r2SCAN run on AlN (aluminum nitride) in P63mc, ordered alloy with P substituting for 1 of 8 N atoms, wurtzite, charge-neutral Al8N7P supercell, space group P3m1, (10-10)[-12-10] shear, other stress components relaxed finished: separation of the aluminum–nitrogen neighbours most extended by the load when sheared to 0% strain = 1.950 angstrom, separation of the aluminum–nitrogen neighbours most extended by the load when sheared to 1.4% strain = 1.954 angstrom, separation of the aluminum–nitrogen neighbours most extended by the load when sheared to 3.5% strain = 1.960 angstrom, separation of the aluminum–nitrogen neighbours most extended by the load when sheared to 7% strain = 1.973 angstrom, separation of the aluminum–nitrogen neighbours most extended by the load when sheared to 10.5% strain = 1.988 angstrom, separation of the aluminum–nitrogen neighbours most extended by the load when sheared to 14% strain = 2.007 angstrom